One impact of a neutral 50 eV Ar atom on β-Si$_3$N$_4$(0001) with 6.0 NH$_2$ and 6.0 NH groups per nm², F-substituted at 4.0 NH$_2$ sites per nm² (normal incidence, impact parameters 1.43 Å to F (0.2 Å deep) and 1.64 Å to H (0.8 Å deep), slab at 0 K, depth measured from the topmost host atom, positive inward) was studied in r2SCAN molecular dynamics (remark: one trajectory, not a mean), where its kinetic energy of the slab (at 0.8 fs) equals 0.00 eV, its kinetic energy of the slab (at 5 fs) equals 0.00 eV, its kinetic energy of the slab (at 9.2 fs) equals 0.02 eV, its kinetic energy of the slab (at 13.4 fs) equals 0.47 eV, its kinetic energy of the slab (at 17.8 fs) equals 3.43 eV and its kinetic energy of the slab (at 23.7 fs) equals 13.23 eV.
Within r2SCAN molecular dynamics, one impact of a neutral 25 eV F atom on Si(100)-(2×1), with one F on each dimer atom (incident along the normal, on a line that passes 1.31 Å from Si 2.5 Å below the top and 0.63 Å from Si 3.9 Å below the top, slab at 0 K, depths below the host's highest atom, negative above it) (remark: one trajectory, not a mean) is found to have a kinetic energy of the slab (at 542.8 fs) of 2.51 eV.
Within r2SCAN molecular dynamics, one impact of a neutral 5 eV F atom on bare W(110) (incident along the normal, on a line that passes 0.87 Å from W at the top and 0.84 Å from W 2.1 Å below the top, slab at 0 K, depths below the host's highest atom, negative above it) (remark: one trajectory, not a mean) is found to have a kinetic energy of the slab (at 39 fs) of 1.59 eV, a kinetic energy of the slab (at 46 fs) of 1.42 eV, a kinetic energy of the slab (at 75.8 fs) of 0.50 eV, a kinetic energy of the slab (at 106.2 fs) of 0.87 eV, a kinetic energy of the slab (at 138.7 fs) of 1.90 eV and a kinetic energy of the slab (at 177.8 fs) of 1.49 eV.